Simulation summary

a free-standing (101) film of 8 cation layers cut from polar orthorhombic (Pca21) HfO2, polar axis c, 1×2 cell, with 3 × (F⁻ added on the positive face and O replaced by F on the negative face) per 73 Å² cell; one-shot HSE06 on r2SCAN+rVV10 orbitals and geometries (remark: this method missed its lab check; the k-mesh can miss a band edge); ionisation energy (from the bulk band edge, polarization's positive face) 9.16 eV; ionisation energy (from the bulk band edge, polarization's negative face) 7.92 eV
HfCl4 on clean α-Al2O3(0001), undissociated, 0.73 molecules/nm²; ωB97M-V//r2SCAN+rVV10 (remark: not checked against measurements; at best metastable, as a reacted form is lower in r2SCAN+rVV10); adsorption energy (negative if bound) -4.49 eV
gas-phase electron-impact dissociative ionization GaFCl + e⁻ → F⁺ + GaCl + 2e⁻; PBE0-D3(BJ)//ωB97X-D3(BJ) (remark: not checked against measurements); thermochemical threshold energy at 0 K 20.48 eV
gallium arsenide GaAs, gallium–arsenic divacancy, charge +1, spin 1/2, about Cs symmetry, nucleus: As with 3 Ga at 2.45 Å, with the most spin; hybrid DFT (HSE06) (remark: sensitive to the k-mesh; the isotropic part lacks core polarization; in a test radical the isotropic part was over 25% off the all-electron value); isotropic ⁷⁵As hyperfine coupling a 380 MHz; axial ⁷⁵As hyperfine coupling b (A∥ = a + 2b) 157 MHz
bare a-InGaZnO4 surface, surface Zn atom (bonded to 3 O, and to Cl of the adsorbate; 1.5 Å below the adsorbate-free surface's top heavy atom; one of 2 alike) beside reacted SiMe3Cl (split into C3H9Si (on O) and Cl (on Zn)), at a coverage of 0.86/nm²; r2SCAN+rVV10 (remark: one small patch, and a learned potential made the glass; other products may be lower); shortest bond length Zn-O 1.90 Å; longest bond length Zn-O 2.04 Å; bond length Zn-Cl (to the adsorbate) 2.29 Å
reaction NbO2(OH)(g) → NbO(OH)(g) + O(g); B2GP-PLYP-D3(BJ)//ωB97X-D3(BJ) (remark: not checked against measurements); bond dissociation energy at 0 K 6.93 eV
gaseous SbF2, name: antimony difluoride; ωB97M-V without VV10//ωB97X-D3(BJ); dipole moment 3.22 D
bare tungsten(110), reaction Ru(tmm)(CO)3 → C7H5O3Ru* + H* (by C-H scission; Ru(tmm)(CO)3 = tricarbonyl(trimethylenemethane)ruthenium) at a full inhibitor layer of pyridine (bound by pyridine → C5H4N* + ½ H2; 4.7 per nm²), slab cell with a surface area of 1.48 nm²; rev-vdW-DF2//r2SCAN+rVV10 (remark: not checked against measurements; the inhibitors move aside, over an unknown barrier; the top may be a constrained point on the way into the layer); transition-state energy (relative to the separated reactants) 2.40 eV; shift of the transition-state energy by the inhibitor (inhibited less uninhibited surface, each at its best site) 7.40 eV
α-cristobalite SiO2(101) with 2.4 OSiMe3 and 2.4 OH per nm², recoil ejection of H from the surface, one trajectory with 5.152 eV imparted along the outward normal to the topmost atom, H, held to the surface by 1 H-C bond, 1.63 nm² surface cell at 0 K; r2SCAN molecular dynamics; gain in potential energy (at 1.83 fs) 1.78 eV; gain in potential energy (at 4.37 fs) 3.69 eV; gain in potential energy (at 8.33 fs) 4.38 eV; gain in potential energy (at 13.99 fs) 4.49 eV; gain in potential energy (at 20.91 fs) 4.56 eV
amorphous Si3N4 surface with 4.3 NH2 nm⁻² and 4.3 NH nm⁻², TiBr4 adsorbed, slab cell with a surface area of 1.16 nm²; r2SCAN+rVV10 (remark: not checked against measurements; includes a surface proton's move; one patch of a glass that a learned potential made; the slab has a lower form); molecular adsorption energy (negative if bound) -1.78 eV
gaseous Fe(iPr-amd), name: (N,N'-diisopropylacetamidinato)iron; ωB97X-D3(BJ) (remark: a ground state's spin is unsure); zero-point energy 6.675 eV
tungsten oxide WO3 in P21/c, S atom occupying an O lattice site, Wyckoff 4e, CN = 2 (W), ⟨d⟩ = 1.97 Å, best-case growth for incorporation, μ − μ(element) = 0 eV for S and -2.18 eV for O; r2SCAN with HSE06 band edges (remark: a lower state may be missing; not converged with the cell's size; not checked against measurements); formation energy with Fermi level at valence band top (charge +3) -4.60 eV; formation energy with Fermi level at valence band top (charge +2) -2.81 eV